Relaxed structures from a DFT study of a C vacancy near the interface of nitrided SiO2 on the polar faces of 4H-SiC

They can include metastable forms and reference structures, such as a clean host or a free molecule. Learned potentials proposed many of the starting structures, and made any amorphous part.

A periodic cell (C82H3N13O62Si122, charge +1, net moment 1 μB), relaxed in r2SCAN:
282
Lattice="11.0972 0 0 -0.4268 11.089 0 -0.4669 -0.38 26.8402" pbc="T T T"
Si 5.042 7.864 0.361
C 7.976 0.704 0.541
C 6.365 6.479 0.63
C 3.23 7.263 0.594
C 2.015 2.053 0.709
C 0.188 7.951 0.689
C 10.115 2.949 0.789
N 5.405 9.511 0.786
N 4.995 1.35 0.922
C 1.195 5.057 0.864
N 8.374 8.789 0.873
N 2.446 10.236 0.927
N 10.537 10.972 0.895
N 7.069 3.613 0.981
N 4.176 4.273 0.957
N 9.224 5.832 1.005
Si 9.724 1.141 1.309
Si 1.993 8.543 1.329
Si 10.048 9.294 1.307
Si 7.121 10.005 1.25
Si 1.569 0.319 1.359
Si 6.667 1.901 1.357
Si 3.746 2.568 1.361
Si 0.748 3.329 1.429
Si 8.757 4.139 1.435
Si 5.813 4.782 1.428
Si 2.929 5.495 1.42
Si 8.03 7.09 1.391
Si 4.122 10.731 1.359
Si -0.18 6.251 1.468
C 1.585 0.361 3.243
C 9.685 1.144 3.209
C 6.696 1.876 3.241
C 2.044 8.461 3.215
C 10.133 9.237 3.21
C 7.144 10.069 3.163
C 4.176 10.661 3.23
C 3.709 2.568 3.252
C 0.728 3.322 3.29
C 8.805 4.103 3.297
C 5.813 4.895 3.287
C 2.838 5.531 3.281
C -0.152 6.29 3.313
C 7.901 7.087 3.26
Si 8.852 10.5 3.844
Si 6.281 0.151 3.875
Si 3.3 0.827 3.886
Si 0.3 1.596 3.886
Si 8.4 2.362 3.891
Si 5.406 3.112 3.897
Si 2.435 3.8 3.912
Si 10.529 4.558 3.924
Si 7.523 5.353 3.922
Si 1.569 6.771 3.904
Si 9.655 7.548 3.904
Si 6.664 8.389 3.912
Si 3.83 8.882 3.894
Si 0.752 9.72 3.872
Si 4.486 6.091 3.953
C 8.838 10.479 5.747
C 6.281 0.135 5.774
C 3.3 0.855 5.776
C 0.304 1.596 5.774
C 8.411 2.35 5.78
C 5.43 3.095 5.781
C 2.444 3.823 5.791
C 10.543 4.563 5.798
C 7.547 5.328 5.8
C 4.569 6.054 5.823
C 1.583 6.778 5.791
C 9.679 7.532 5.785
C 6.703 8.287 5.804
C 3.729 8.98 5.786
C 0.737 9.721 5.764
Si 1.587 0.358 6.395
Si 9.691 1.108 6.394
Si 6.707 1.859 6.414
Si 3.727 2.59 6.408
Si 0.732 3.326 6.409
Si 8.827 4.083 6.407
Si 5.849 4.817 6.431
Si 2.863 5.551 6.428
Si -0.134 6.297 6.409
Si 7.981 7.047 6.431
Si 2.013 8.496 6.421
Si 10.119 9.253 6.407
Si 7.135 10.005 6.421
Si 4.152 10.717 6.412
Si 5.003 7.773 6.452
C 1.588 0.358 8.274
C 9.691 1.101 8.271
C 6.707 1.859 8.303
C 3.734 2.596 8.285
C 0.735 3.331 8.286
C 8.826 4.086 8.278
C 5.849 4.816 8.315
C 2.874 5.555 8.3
C -0.134 6.304 8.284
C 7.983 7.04 8.318
C 4.998 7.77 8.329
C 2.01 8.503 8.318
C 10.122 9.256 8.3
C 7.13 9.995 8.308
C 4.144 10.719 8.307
Si -0.114 -0.109 8.934
Si 7.989 0.629 8.94
Si 4.999 1.361 8.94
Si 2.035 2.073 8.888
Si 10.094 2.835 8.869
Si 7.132 3.588 8.941
Si 1.161 5.089 8.896
Si 9.269 5.8 8.939
Si 8.416 8.769 8.945
Si 4.144 4.319 8.952
Si 6.277 6.539 8.958
Si 3.289 7.272 8.966
Si 0.294 8.017 8.952
Si 5.424 9.492 8.957
Si 2.433 10.229 8.955
C 2.046 2.065 10.749
C 10.088 2.833 10.718
C -0.107 -0.1 10.839
C 7.99 0.632 10.836
C 4.995 1.363 10.835
C 7.14 3.593 10.835
C 1.165 5.103 10.755
C 9.274 5.798 10.839
C 6.279 6.54 10.849
C 8.418 8.777 10.838
C 4.148 4.324 10.86
C 3.281 7.266 10.869
C 0.282 8.015 10.861
C 5.417 9.482 10.854
C 2.427 10.225 10.866
Si 0.734 3.33 11.159
Si 9.712 1.141 11.443
Si 6.702 1.87 11.45
Si 8.868 4.061 11.446
Si 7.993 7.045 11.447
Si 1.592 0.392 11.506
Si 3.706 2.596 11.469
Si 5.867 4.817 11.488
Si 2.846 5.536 11.497
Si -0.119 6.273 11.496
Si 4.989 7.748 11.502
Si 1.987 8.493 11.494
Si 10.122 9.279 11.482
Si 7.123 9.997 11.464
Si 4.143 10.724 11.47
C 0.737 3.325 12.884
C 9.729 1.169 13.342
C 6.686 1.882 13.319
C 8.002 7.056 13.311
C 3.691 2.608 13.379
C 8.904 4.049 13.364
C 5.907 4.829 13.403
C 2.827 5.501 13.434
C 4.972 7.721 13.423
C 1.972 8.485 13.379
C 10.117 9.312 13.393
C 7.114 10.007 13.352
C 4.14 10.711 13.361
C 1.595 0.415 13.498
C -0.124 6.252 13.451
Si 0.361 1.836 13.909
Si 8.409 2.358 13.934
Si 2.216 3.733 13.9
Si -0.371 4.38 13.91
Si 7.665 5.329 13.934
Si 3.689 8.982 13.937
Si 6.259 0.158 13.958
Si 3.336 0.885 14.016
Si 5.424 3.125 13.999
Si 9.681 7.583 13.964
Si 6.702 8.262 13.982
Si 8.808 10.553 13.957
Si 4.553 5.961 14.063
Si 1.571 6.732 14.09
Si 0.722 9.744 14.078
C 0.738 3.299 15.206
H 6.714 8.254 15.464
O 3.64 0.965 15.643
O 8.392 2.195 15.575
O 7.957 5.453 15.55
O 3.497 8.944 15.562
O 8.559 10.741 15.594
N 6.306 0.409 15.705
O 4.547 5.68 15.705
N 9.514 7.778 15.678
N 5.375 3.102 15.763
N 0.745 9.433 15.829
N 1.64 6.8 15.872
Si 7.928 0.759 16.205
Si 5.058 1.462 16.304
H 0.722 3.273 16.295
Si 2.143 8.443 16.302
Si 8.994 6.323 16.438
Si 5.011 4.496 16.738
O 10.364 5.447 16.715
Si -0.614 8.78 16.706
Si 0.618 6.261 17.181
O 6.123 5.181 17.715
O 0.038 7.69 17.738
O 7.926 0.884 17.788
O 3.923 3.933 17.85
O 8.232 6.779 17.761
O 2.606 8.431 17.832
O 9.766 9.697 17.832
O 4.905 1.512 17.924
Si 6.874 6.36 18.514
O 1.167 5.663 18.614
O 5.962 7.69 18.693
O 0.292 0.655 18.849
Si 4.007 2.591 18.765
O 2.524 2.003 19.011
Si 10.016 10.472 19.221
Si 7.632 0.393 19.287
O 6.032 10.355 19.336
Si 2.485 8.864 19.366
O 2.092 10.431 19.393
Si 1.732 0.744 19.592
Si 5.546 8.849 19.743
O 9.011 -0.242 19.803
O 7.426 5.823 19.931
Si 0.689 6.397 20.015
O 3.959 8.78 20.017
O 10.148 6.235 20.129
O 1.445 7.85 20.105
O 7.419 1.734 20.167
O 4.658 2.803 20.228
O -0.377 9.792 20.559
Si 8.801 5.529 20.725
O 8.927 3.905 20.844
O 6.253 8.47 21.149
O 1.421 0.845 21.199
Si 7.941 2.718 21.351
O 1.207 5.675 21.386
Si 5.148 2.584 21.742
Si 0.205 10.648 21.828
O 6.562 3.358 21.956
O 5.422 1.033 22.158
O 8.542 6.119 22.205
O 7.541 10.537 22.152
O 8.721 1.885 22.509
Si 6.637 9.257 22.486
O 10.521 0.004 22.782
O 4.001 3.09 22.759
O 1.255 9.867 22.802
Si 8.983 0.365 23.005
Si 1.332 5.769 22.977
O 5.326 9.765 23.294
Si 7.724 6.686 23.442
O 2.532 6.822 23.422
O 7.474 8.266 23.416
Si 5.284 0.206 23.541
O 1.813 4.338 23.52
O 6.24 5.981 23.58
O -0.009 6.206 23.767
O 3.726 0.169 23.898
Si 3.162 3.622 24.01
Si 2.018 10.334 24.154
O 8.63 0.037 24.571
O 4.159 4.7 24.739
O 6.136 0.864 24.774
O 8.606 6.473 24.756
Si 2.85 7.455 24.848
Si 5.323 5.777 24.862
O 2.547 9.005 24.926
O 1.498 0.111 25.125
O 2.64 2.514 25.059
Si 10.12 6.064 25.076
O -0.066 2.148 25.202
O 8.253 2.391 25.345
O 4.505 7.246 25.345
O 10.007 4.476 25.43
Si 7.598 0.88 25.51
Si 1.407 1.637 25.678
Si 9.728 2.921 25.81
O 6.285 5.627 26.135
O 2.219 6.611 26.073
O -0.393 7.193 26.116
H 0.762 4.675 26.615

A periodic cell (C82H3N13O62Si122, charge +2), relaxed in r2SCAN:
282
Lattice="11.0972 0 0 -0.4268 11.089 0 -0.4669 -0.38 26.8402" pbc="T T T"
C 8.003 0.686 0.547
C 3.299 7.29 0.525
C 0.246 7.937 0.65
C 2.042 2.061 0.701
Si 5.09 7.87 0.663
C 10.146 2.93 0.8
C 1.242 5.056 0.842
N 5.436 9.546 0.817
N 5.025 1.359 0.919
C 6.359 6.523 0.869
N 8.403 8.781 0.875
N 2.477 10.251 0.919
N 10.568 10.968 0.885
N 7.115 3.601 0.962
N 4.217 4.273 0.952
N 9.272 5.826 1.013
Si 1.596 0.33 1.342
Si 9.75 1.129 1.305
Si 6.704 1.887 1.345
Si 3.772 2.574 1.345
Si 2.031 8.552 1.273
Si 10.088 9.286 1.268
Si 7.153 10.005 1.25
Si 4.144 10.755 1.345
Si 0.784 3.33 1.415
Si 8.805 4.127 1.434
Si 5.855 4.747 1.402
Si 2.98 5.516 1.364
Si 8.098 7.085 1.387
Si -0.125 6.248 1.451
C 1.61 0.372 3.231
C 9.705 1.123 3.206
C 6.734 1.862 3.234
C 3.744 2.586 3.241
C 2.933 5.602 3.247
C 2.063 8.472 3.186
C 10.162 9.227 3.187
C 7.128 10.009 3.175
C 4.191 10.699 3.23
C 0.776 3.339 3.28
C 8.854 4.086 3.294
C 5.882 4.87 3.273
C -0.096 6.286 3.3
C 7.969 7.055 3.262
Si 8.875 10.478 3.848
Si 6.304 0.148 3.887
Si 3.31 0.862 3.891
Si 0.328 1.602 3.882
Si 8.435 2.35 3.893
Si 5.446 3.091 3.898
Si 2.485 3.827 3.901
Si 10.574 4.558 3.922
Si 7.588 5.323 3.928
Si 1.614 6.785 3.9
Si 9.718 7.539 3.905
Si 6.759 8.309 3.93
Si 3.721 9.02 3.922
Si 0.761 9.738 3.863
Si 4.6 6.033 3.965
C 8.859 10.475 5.744
C 6.3 0.139 5.776
C 3.318 0.871 5.774
C 0.327 1.604 5.766
C 8.437 2.349 5.777
C 5.457 3.1 5.776
C 2.474 3.84 5.778
C 10.572 4.567 5.792
C 7.58 5.323 5.797
C 4.603 6.064 5.808
C 1.611 6.79 5.783
C 9.707 7.533 5.781
C 6.718 8.283 5.789
C 3.735 9.003 5.787
C 0.755 9.729 5.755
Si 1.606 0.367 6.399
Si 9.716 1.109 6.396
Si 6.734 1.864 6.422
Si 3.751 2.603 6.412
Si 0.759 3.333 6.407
Si 8.86 4.08 6.413
Si 5.886 4.817 6.438
Si 2.884 5.561 6.428
Si -0.107 6.299 6.413
Si 8.009 7.038 6.436
Si 2.02 8.506 6.435
Si 10.141 9.254 6.413
Si 7.155 10.012 6.423
Si 4.169 10.741 6.428
Si 5.016 7.785 6.452
C 1.606 0.363 8.271
C 9.711 1.103 8.267
C 6.726 1.864 8.301
C 3.753 2.604 8.281
C 0.758 3.336 8.279
C 8.848 4.089 8.275
C 5.869 4.822 8.31
C 2.897 5.563 8.293
C -0.113 6.309 8.281
C 8.002 7.044 8.312
C 5.012 7.778 8.318
C 2.025 8.51 8.318
C 10.141 9.26 8.297
C 7.147 9.996 8.301
C 4.161 10.728 8.309
Si -0.096 -0.105 8.94
Si 8.008 0.633 8.943
Si 5.017 1.369 8.947
Si 2.054 2.079 8.891
Si 10.115 2.837 8.872
Si 7.154 3.592 8.946
Si 1.181 5.093 8.897
Si 9.29 5.802 8.942
Si 8.434 8.774 8.948
Si 4.162 4.325 8.956
Si 6.293 6.546 8.959
Si 3.304 7.279 8.971
Si 0.31 8.021 8.96
Si 5.441 9.499 8.961
Si 2.448 10.236 8.963
C 2.061 2.069 10.747
C 10.103 2.837 10.715
C -0.092 -0.096 10.839
C 8.005 0.635 10.832
C 5.009 1.367 10.834
C 7.155 3.598 10.832
C 1.181 5.107 10.751
C 9.288 5.802 10.835
C 6.29 6.546 10.842
C 8.431 8.781 10.833
C 5.431 9.486 10.85
C 4.162 4.329 10.855
C 3.295 7.272 10.866
C 0.295 8.018 10.86
C 2.44 10.23 10.866
Si 0.749 3.335 11.163
Si 9.727 1.145 11.447
Si 8.006 7.049 11.447
Si 1.605 0.396 11.514
Si 6.716 1.874 11.453
Si 3.719 2.601 11.473
Si 8.883 4.065 11.451
Si 5.879 4.822 11.488
Si 2.859 5.54 11.501
Si -0.105 6.277 11.501
Si 5.001 7.754 11.507
Si 1.999 8.498 11.5
Si 10.134 9.282 11.487
Si 7.137 10.001 11.467
Si 4.155 10.728 11.476
C 0.747 3.33 12.884
C 9.74 1.173 13.341
C 6.698 1.885 13.317
C 8.009 7.059 13.305
C 7.124 10.011 13.348
C 3.701 2.612 13.376
C 8.914 4.053 13.366
C 5.914 4.833 13.394
C 2.837 5.505 13.432
C -0.116 6.255 13.448
C 4.98 7.726 13.422
C 1.978 8.488 13.379
C 10.124 9.313 13.39
C 4.15 10.713 13.361
C 1.605 0.417 13.499
Si 0.372 1.841 13.911
Si 8.42 2.36 13.94
Si 2.226 3.737 13.901
Si -0.36 4.385 13.916
Si 7.669 5.332 13.932
Si 3.693 8.985 13.946
Si 6.269 0.162 13.96
Si 3.347 0.889 14.02
Si 5.435 3.129 14
Si 9.685 7.585 13.968
Si 6.711 8.266 13.983
Si 8.817 10.556 13.957
Si 4.563 5.966 14.063
Si 1.578 6.735 14.091
Si 0.726 9.745 14.085
C 0.751 3.301 15.206
O 7.934 5.46 15.547
H 6.72 8.26 15.463
O 3.652 0.972 15.643
O 8.403 2.191 15.578
O 3.487 8.945 15.568
O 8.569 10.74 15.592
N 6.314 0.412 15.701
O 4.56 5.685 15.7
N 9.495 7.782 15.676
N 5.388 3.108 15.758
N 0.732 9.429 15.832
N 1.636 6.798 15.867
Si 7.937 0.754 16.209
Si 5.072 1.469 16.307
H 0.737 3.275 16.295
Si 2.133 8.441 16.31
Si 8.978 6.322 16.437
Si 5.016 4.5 16.739
O 10.353 5.443 16.672
Si -0.632 8.779 16.712
Si 0.6 6.252 17.167
O 6.121 5.173 17.727
O 0.022 7.678 17.729
O 7.922 0.862 17.789
O 3.909 3.935 17.826
O 8.237 6.754 17.777
O 2.58 8.421 17.84
O 9.735 9.677 17.846
O 4.925 1.529 17.925
Si 6.875 6.348 18.535
O 1.117 5.632 18.597
O 5.969 7.685 18.693
O 0.287 0.633 18.81
Si 3.996 2.598 18.751
O 2.524 1.976 18.96
Si 10.002 10.471 19.224
Si 7.621 0.393 19.295
Si 2.46 8.836 19.381
O 6.031 10.344 19.366
O 2.069 10.405 19.418
Si 1.721 0.734 19.562
Si 5.531 8.832 19.749
O 9.008 -0.216 19.823
O 7.412 5.807 19.957
Si 0.649 6.356 20.006
O 3.943 8.758 20.009
O 1.43 7.798 20.111
O 7.404 1.751 20.15
O 4.61 2.839 20.225
O 10.105 6.25 20.16
O -0.383 9.806 20.566
Si 8.774 5.537 20.784
O 8.931 3.912 20.925
O 1.391 0.89 21.161
O 6.207 8.421 21.16
O 1.142 5.552 21.344
Si 7.916 2.717 21.356
Si 5.131 2.653 21.732
Si 0.202 10.689 21.814
O 6.551 3.415 21.917
O 5.436 1.112 22.157
O 7.599 10.362 22.196
O 8.489 6.16 22.256
O 8.618 1.81 22.514
Si 6.551 9.187 22.516
O 10.524 0.039 22.783
O 4.011 3.181 22.771
O 1.277 9.949 22.786
Si 1.185 5.777 22.927
Si 8.966 0.302 22.996
O 5.259 9.836 23.238
O 1.953 7.142 23.321
Si 5.267 0.272 23.522
O 7.17 8.126 23.536
O 1.954 4.547 23.614
Si 7.718 6.626 23.563
O -0.231 5.947 23.677
O 3.709 0.305 23.881
O 6.484 5.62 23.929
Si 3.218 3.683 24.063
O 4.359 7.191 24.148
Si 2.042 10.412 24.132
O 8.632 -0.005 24.579
Si 2.833 7.566 24.573
Si 5.145 5.916 24.715
O 6.134 0.857 24.79
O 4.277 4.595 24.922
O 8.646 6.626 24.873
O 2.626 9.112 24.903
O 1.499 0.137 25.133
O 2.619 2.56 25.055
Si 10.105 6.024 25.091
O -0.06 2.181 25.199
O 8.253 2.354 25.367
Si 7.601 0.846 25.496
O 9.905 4.469 25.52
Si 1.413 1.662 25.663
Si 9.717 2.897 25.819
O 2.536 6.699 25.948
O -0.227 7.103 26.088
O 5.495 6.613 26.258
H 0.8 4.674 26.59

A periodic cell (C82H3N13O62Si122), relaxed in r2SCAN:
282
Lattice="11.0972 0 0 -0.4268 11.089 0 -0.4669 -0.38 26.8402" pbc="T T T"
Si 5.032 7.861 0.396
C 7.973 0.71 0.543
C 6.357 6.482 0.638
C 3.222 7.261 0.603
C 2.01 2.055 0.714
C 0.186 7.956 0.695
C 10.106 2.955 0.794
N 5.405 9.507 0.805
N 4.994 1.359 0.916
C 1.182 5.059 0.865
N 8.371 8.794 0.876
N 2.444 10.239 0.925
N 10.534 10.977 0.897
N 7.062 3.621 0.981
N 4.168 4.275 0.959
N 9.211 5.842 1.011
Si 9.721 1.144 1.318
Si 10.045 9.296 1.318
Si 7.126 10.013 1.269
Si 1.569 0.316 1.368
Si 6.66 1.909 1.362
Si 3.744 2.571 1.37
Si 0.74 3.332 1.437
Si 8.745 4.151 1.443
Si 5.802 4.788 1.443
Si 2.916 5.492 1.434
Si 8.014 7.101 1.41
Si 1.992 8.543 1.351
Si 4.117 10.736 1.379
Si -0.191 6.258 1.476
C 1.585 0.36 3.247
C 9.69 1.158 3.214
C 6.692 1.888 3.244
C 2.057 8.459 3.213
C 10.135 9.243 3.216
C 7.176 10.109 3.162
C 4.178 10.661 3.229
C 3.703 2.563 3.257
C 0.715 3.317 3.295
C 8.792 4.117 3.304
C 5.791 4.901 3.295
C 2.798 5.498 3.285
C -0.17 6.298 3.319
C 7.858 7.117 3.271
Si 8.86 10.512 3.842
Si 6.281 0.156 3.865
Si 3.31 0.809 3.878
Si 0.301 1.594 3.885
Si 8.396 2.372 3.89
Si 5.399 3.123 3.896
Si 2.424 3.79 3.912
Si 10.52 4.564 3.923
Si 7.496 5.375 3.922
Si 4.434 6.139 3.924
Si 1.566 6.777 3.893
Si 9.629 7.558 3.903
Si 6.583 8.464 3.925
Si 4.016 8.777 3.871
Si 0.774 9.704 3.863
C 6.291 0.132 5.771
C 3.307 0.845 5.775
C 0.309 1.594 5.777
C 8.414 2.351 5.782
C 5.432 3.091 5.783
C 2.444 3.815 5.795
C 10.544 4.562 5.801
C 7.546 5.331 5.804
C 4.572 6.046 5.826
C 1.588 6.773 5.788
C 9.684 7.532 5.788
C 6.722 8.289 5.83
C 3.758 8.959 5.778
C 0.749 9.715 5.763
C 8.847 10.482 5.75
Si 1.595 0.351 6.387
Si 9.695 1.108 6.391
Si 6.709 1.854 6.407
Si 3.73 2.582 6.401
Si 0.735 3.324 6.406
Si 8.826 4.086 6.403
Si 5.844 4.817 6.424
Si 2.873 5.547 6.42
Si -0.127 6.298 6.401
Si 7.986 7.052 6.432
Si 2.037 8.49 6.399
Si 10.129 9.252 6.399
Si 7.144 10 6.423
Si 4.162 10.698 6.393
Si 5.018 7.762 6.454
C 1.594 0.354 8.273
C 9.696 1.1 8.274
C 6.712 1.856 8.304
C 3.738 2.591 8.285
C 0.739 3.328 8.289
C 8.83 4.084 8.28
C 5.854 4.812 8.318
C 2.878 5.55 8.301
C -0.128 6.302 8.284
C 7.991 7.035 8.327
C 5.007 7.762 8.34
C 2.02 8.499 8.311
C 10.128 9.254 8.3
C 7.138 9.996 8.316
C 4.152 10.713 8.303
Si -0.108 -0.112 8.928
Si 7.994 0.627 8.938
Si 5.004 1.354 8.932
Si 2.04 2.069 8.882
Si 10.098 2.833 8.866
Si 7.135 3.585 8.937
Si 4.149 4.316 8.946
Si 1.166 5.087 8.891
Si 9.275 5.798 8.936
Si 0.303 8.015 8.942
Si 8.422 8.766 8.942
Si 2.441 10.223 8.944
Si 6.284 6.534 8.958
Si 3.296 7.268 8.96
Si 5.431 9.487 8.952
C 2.051 2.062 10.748
C 10.092 2.831 10.719
C -0.102 -0.102 10.839
C 7.996 0.63 10.838
C 5 1.358 10.834
C 7.145 3.59 10.836
C 1.17 5.099 10.755
C 9.28 5.794 10.841
C 8.424 8.774 10.84
C 4.153 4.32 10.86
C 6.285 6.535 10.854
C 3.286 7.263 10.87
C 0.288 8.012 10.86
C 5.423 9.479 10.856
C 2.433 10.222 10.864
Si 0.738 3.328 11.155
Si 9.717 1.139 11.439
Si 6.706 1.867 11.446
Si 8.872 4.058 11.442
Si 7.999 7.042 11.444
Si 1.598 0.388 11.499
Si 3.711 2.592 11.463
Si 5.872 4.814 11.484
Si 2.85 5.533 11.492
Si -0.113 6.271 11.49
Si 4.994 7.745 11.498
Si 1.992 8.489 11.489
Si 10.127 9.276 11.477
Si 7.128 9.995 11.46
Si 4.148 10.72 11.465
C 0.742 3.322 12.882
C 9.733 1.166 13.343
C 6.69 1.878 13.319
C 8.007 7.054 13.312
C 3.696 2.605 13.378
C 8.908 4.046 13.365
C 5.911 4.826 13.404
C 2.831 5.498 13.435
C 4.976 7.718 13.424
C 1.976 8.482 13.38
C 10.122 9.309 13.393
C 7.119 10.004 13.352
C 4.144 10.708 13.361
C 1.6 0.412 13.498
C -0.12 6.249 13.451
Si 0.366 1.833 13.906
Si 8.414 2.355 13.931
Si 2.22 3.731 13.896
Si -0.367 4.378 13.906
Si 7.669 5.326 13.932
Si 3.693 8.979 13.935
Si 6.263 0.154 13.954
Si 3.34 0.882 14.013
Si 5.428 3.122 13.995
Si 9.686 7.58 13.961
Si 6.707 8.259 13.98
Si 8.812 10.55 13.954
Si 4.557 5.959 14.059
Si 1.575 6.729 14.087
Si 0.727 9.742 14.074
C 0.742 3.296 15.204
H 6.72 8.251 15.462
O 3.642 0.962 15.643
O 8.395 2.193 15.575
O 7.958 5.451 15.551
O 3.501 8.939 15.563
O 8.562 10.739 15.594
N 6.308 0.406 15.704
O 4.549 5.678 15.705
N 9.519 7.776 15.678
N 5.378 3.099 15.763
N 0.749 9.431 15.83
N 1.64 6.797 15.874
Si 7.931 0.757 16.201
Si 5.061 1.459 16.301
H 0.726 3.272 16.294
Si 2.146 8.44 16.299
Si 8.994 6.324 16.436
Si 5.012 4.493 16.734
O 10.361 5.447 16.724
Si -0.609 8.779 16.703
Si 0.617 6.262 17.184
O 6.122 5.181 17.714
O 0.039 7.69 17.74
O 7.927 0.883 17.785
O 3.925 3.932 17.849
O 8.227 6.785 17.757
O 2.607 8.427 17.831
O 9.771 9.697 17.831
O 4.905 1.51 17.922
Si 6.871 6.363 18.51
O 1.164 5.665 18.619
O 5.956 7.691 18.692
Si 4.006 2.587 18.762
O 0.283 0.661 18.851
O 2.52 2.001 19.002
Si 10.013 10.472 19.221
Si 7.628 0.393 19.283
O 6.026 10.357 19.328
Si 2.48 8.865 19.362
O 2.084 10.431 19.382
Si 1.726 0.745 19.588
Si 5.541 8.853 19.742
O 9.003 -0.251 19.797
O 7.423 5.826 19.927
Si 0.683 6.399 20.02
O 3.954 8.785 20.015
O 10.141 6.237 20.132
O 1.44 7.853 20.103
O 7.418 1.734 20.162
O 4.649 2.797 20.227
O -0.378 9.799 20.56
Si 8.794 5.531 20.728
O 8.919 3.906 20.838
O 6.251 8.477 21.145
O 1.421 0.849 21.194
Si 7.933 2.72 21.349
O 1.201 5.683 21.392
Si 5.138 2.585 21.746
Si 0.202 10.655 21.831
O 6.553 3.363 21.946
O 7.542 10.54 22.148
O 5.421 1.036 22.159
O 8.527 6.115 22.205
O 8.711 1.889 22.506
Si 6.637 9.262 22.486
O 10.515 0.018 22.776
O 3.991 3.092 22.757
O 1.249 9.874 22.802
Si 8.975 0.371 23.011
Si 1.322 5.775 22.988
O 5.326 9.77 23.29
Si 7.714 6.684 23.449
O 2.518 6.829 23.428
O 7.475 8.267 23.408
Si 5.282 0.21 23.547
O 1.808 4.34 23.515
O 6.229 5.987 23.583
O -0.025 6.204 23.767
O 3.722 0.171 23.89
Si 3.154 3.626 24.015
Si 2.014 10.339 24.16
O 8.62 0.036 24.57
O 4.154 4.703 24.733
O 6.135 0.867 24.772
O 8.598 6.474 24.756
Si 5.312 5.788 24.872
Si 2.845 7.456 24.86
O 2.543 9.009 24.921
O 1.49 0.119 25.118
O 2.632 2.513 25.054
Si 10.111 6.065 25.088
O -0.072 2.153 25.206
O 8.252 2.389 25.339
O 4.495 7.249 25.339
O 9.994 4.476 25.424
Si 7.595 0.881 25.524
Si 1.4 1.641 25.691
Si 9.721 2.924 25.822
O 6.277 5.635 26.139
O 2.208 6.612 26.076
O -0.405 7.197 26.116
H 0.746 4.676 26.616
